Compound	Space group	Theory	Remark	Result
ordered InP0.5Sb0.5	R-3m, no. 166	rev-vdW-DF2	doubtful: it includes the strain energy of another functional's geometry	formation energy 0.00 eV per atom
yttrium aluminum nitride YAlN2	R-3m, no. 166	PET-MAD-S 1.6 (machine-learned potential)	-	lowest optical phonon at the zone centre (negative if imaginary) 126.9 cm⁻¹